Compound  Symmetry  System  Theory  Remark  Intermediate eigenvalue of the elastic dipole tensor [eV]  Highest eigenvalue of the force-dipole tensor [eV]
tetragonal CuAl2  I4/mcm, #140  off-center substitutional Cl on the Al site, θ phase, 96-atom host supercell  r2SCAN  the lone Cl has another site of nearly the same energy  11.1  13.3